crystal	symmetry	functional	remark	top zone-centre optical mode [1/cm]
hexagonal zirconium mononitride (ZrN)	P6₃/mmc, no. 194	PET-MAD-S 1.6 (machine-learned potential)	without LO-TO splitting	630
monoclinic ZrHf₂SiSe₈	Cm, no. 8	MACE-MPA-0 (machine-learned potential)	without LO-TO splitting	278